DFT results

Pd8AuSn6 (space group R-3, No. 148) by r2SCAN => volume-normalised absorption cross-section of a small spherical particle in water over 400–700 nm 23 μm²/μm³, volume-normalised absorption cross-section of a small spherical particle in water over 700–1350 nm 3.8 μm²/μm³
Ba2PtAu3 (space group Pmm2, No. 25) by r2SCAN => volume-normalised absorption cross-section of a small spherical particle in water over 400–700 nm 15 μm²/μm³, volume-normalised absorption cross-section of a small spherical particle in water over 700–1350 nm 8.0 μm²/μm³
GdB2C2 (space group P4/mbm, No. 127) by r2SCAN => volume-normalised absorption cross-section of a small spherical particle in water over 400–700 nm 20 μm²/μm³, volume-normalised absorption cross-section of a small spherical particle in water over 700–1350 nm 17 μm²/μm³
TiIrTe4 (space group P2/m) by r²SCAN+rVV10 => volume-normalised absorption cross-section of a small spherical particle in water over 400–700 nm 13 μm²/μm³, volume-normalised absorption cross-section of a small spherical particle in water over 700–1350 nm 4.9 μm²/μm³
Y3As2Te (space group P-3m1, No. 164) by r²SCAN+rVV10 => volume-normalised absorption cross-section of a small spherical particle in water over 400–700 nm 8.0 μm²/μm³, volume-normalised absorption cross-section of a small spherical particle in water over 700–1350 nm 14 μm²/μm³
CuGa2 (space group Fm-3m, No. 225) by r2SCAN => volume-normalised absorption cross-section of a small spherical particle in water over 400–700 nm 8.1 μm²/μm³, volume-normalised absorption cross-section of a small spherical particle in water over 700–1350 nm 3.0 μm²/μm³
Y4NiZn (space group F-43m, No. 216) by r2SCAN => volume-normalised absorption cross-section of a small spherical particle in water over 400–700 nm 17 μm²/μm³, volume-normalised absorption cross-section of a small spherical particle in water over 700–1350 nm 5.7 μm²/μm³
SrPtZn2Ge (space group Imm2) by r2SCAN => volume-normalised absorption cross-section of a small spherical particle in water over 400–700 nm 25 μm²/μm³, volume-normalised absorption cross-section of a small spherical particle in water over 700–1350 nm 6.5 μm²/μm³
CaY4In5 (space group P4/mmm) by r2SCAN => volume-normalised absorption cross-section of a small spherical particle in water over 400–700 nm 15 μm²/μm³, volume-normalised absorption cross-section of a small spherical particle in water over 700–1350 nm 4.2 μm²/μm³
Sc2S (space group P63/mmc) by r2SCAN => volume-normalised absorption cross-section of a small spherical particle in water over 400–700 nm 20 μm²/μm³, volume-normalised absorption cross-section of a small spherical particle in water over 700–1350 nm 6.9 μm²/μm³
TaNbGe (space group Fmmm, No. 69) by r2SCAN => volume-normalised absorption cross-section of a small spherical particle in water over 400–700 nm 12 μm²/μm³, volume-normalised absorption cross-section of a small spherical particle in water over 700–1350 nm 5.1 μm²/μm³
RuZn7 (space group Fm-3m) by r2SCAN => volume-normalised absorption cross-section of a small spherical particle in water over 400–700 nm 9.1 μm²/μm³, volume-normalised absorption cross-section of a small spherical particle in water over 700–1350 nm 4.8 μm²/μm³
La2PdZn3 (space group Pmm2, No. 25) by r2SCAN => volume-normalised absorption cross-section of a small spherical particle in water over 400–700 nm 28 μm²/μm³, volume-normalised absorption cross-section of a small spherical particle in water over 700–1350 nm 4.3 μm²/μm³
Mg2In9Bi (space group P4/mmm) by r2SCAN => volume-normalised absorption cross-section of a small spherical particle in water over 400–700 nm 4.1 μm²/μm³, volume-normalised absorption cross-section of a small spherical particle in water over 700–1350 nm 1.1 μm²/μm³
Dy2Al3Si2 (space group C2/m, No. 12) by r2SCAN => volume-normalised absorption cross-section of a small spherical particle in water over 400–700 nm 10 μm²/μm³, volume-normalised absorption cross-section of a small spherical particle in water over 700–1350 nm 4.2 μm²/μm³
Sr2NiAs2 (space group C2/m, No. 12) by r2SCAN => volume-normalised absorption cross-section of a small spherical particle in water over 400–700 nm 19 μm²/μm³, volume-normalised absorption cross-section of a small spherical particle in water over 700–1350 nm 6.5 μm²/μm³
RhPdSi (space group F-43m) by r2SCAN => volume-normalised absorption cross-section of a small spherical particle in water over 400–700 nm 20 μm²/μm³, volume-normalised absorption cross-section of a small spherical particle in water over 700–1350 nm 6.5 μm²/μm³
Y2Cu3AgAl4 (space group P-4m2, No. 115) by r2SCAN => volume-normalised absorption cross-section of a small spherical particle in water over 400–700 nm 25 μm²/μm³, volume-normalised absorption cross-section of a small spherical particle in water over 700–1350 nm 4.7 μm²/μm³
PdSbTe (space group P213, No. 198) by r2SCAN => volume-normalised absorption cross-section of a small spherical particle in water over 400–700 nm 11 μm²/μm³, volume-normalised absorption cross-section of a small spherical particle in water over 700–1350 nm 5.4 μm²/μm³
skutterudite BaPt4Ge12 by r2SCAN => volume-normalised absorption cross-section of a small spherical particle in water over 400–700 nm 15 μm²/μm³, volume-normalised absorption cross-section of a small spherical particle in water over 700–1350 nm 5.6 μm²/μm³
V2FeGa (space group F-43m, No. 216) by r2SCAN => volume-normalised absorption cross-section of a small spherical particle in water over 400–700 nm 9.1 μm²/μm³, volume-normalised absorption cross-section of a small spherical particle in water over 700–1350 nm 2.9 μm²/μm³
MnFe (space group Pmma, No. 51) by r2SCAN => volume-normalised absorption cross-section of a small spherical particle in water over 400–700 nm 13 μm²/μm³, volume-normalised absorption cross-section of a small spherical particle in water over 700–1350 nm 5.2 μm²/μm³
CaMgNi3B (space group P6/mmm) by r2SCAN => volume-normalised absorption cross-section of a small spherical particle in water over 400–700 nm 23 μm²/μm³, volume-normalised absorption cross-section of a small spherical particle in water over 700–1350 nm 6.0 μm²/μm³
SrCa5Zn4 (space group P4/mmm, No. 123) by r2SCAN => volume-normalised absorption cross-section of a small spherical particle in water over 400–700 nm 41 μm²/μm³, volume-normalised absorption cross-section of a small spherical particle in water over 700–1350 nm 6.5 μm²/μm³
tantalum triselenide (space group Pmmn, No. 59) by r²SCAN+rVV10 => volume-normalised absorption cross-section of a small spherical particle in water over 400–700 nm 10 μm²/μm³, volume-normalised absorption cross-section of a small spherical particle in water over 700–1350 nm 8.4 μm²/μm³
RuRhPt (space group Imm2, No. 44) by r2SCAN => volume-normalised absorption cross-section of a small spherical particle in water over 400–700 nm 6.4 μm²/μm³, volume-normalised absorption cross-section of a small spherical particle in water over 700–1350 nm 1.5 μm²/μm³
Ti5TaNb2 (space group Cm, No. 8) by r2SCAN => volume-normalised absorption cross-section of a small spherical particle in water over 400–700 nm 13 μm²/μm³, volume-normalised absorption cross-section of a small spherical particle in water over 700–1350 nm 4.7 μm²/μm³
MgAu6Ge (space group I4/mmm, No. 139) by r2SCAN => volume-normalised absorption cross-section of a small spherical particle in water over 400–700 nm 17 μm²/μm³, volume-normalised absorption cross-section of a small spherical particle in water over 700–1350 nm 3.5 μm²/μm³
Ca3Si5 (space group Fdd2, No. 43) by r2SCAN => volume-normalised absorption cross-section of a small spherical particle in water over 400–700 nm 14 μm²/μm³, volume-normalised absorption cross-section of a small spherical particle in water over 700–1350 nm 6.1 μm²/μm³
Sr2Pd2Ga (space group C2/c, No. 15) by r2SCAN => volume-normalised absorption cross-section of a small spherical particle in water over 400–700 nm 29 μm²/μm³, volume-normalised absorption cross-section of a small spherical particle in water over 700–1350 nm 4.7 μm²/μm³
BaPd2In3 (space group Cmcm) by r2SCAN => volume-normalised absorption cross-section of a small spherical particle in water over 400–700 nm 21 μm²/μm³, volume-normalised absorption cross-section of a small spherical particle in water over 700–1350 nm 6.6 μm²/μm³
Mg3AgSn2 (space group P4/mmm, No. 123) by r2SCAN => volume-normalised absorption cross-section of a small spherical particle in water over 400–700 nm 11 μm²/μm³, volume-normalised absorption cross-section of a small spherical particle in water over 700–1350 nm 1.5 μm²/μm³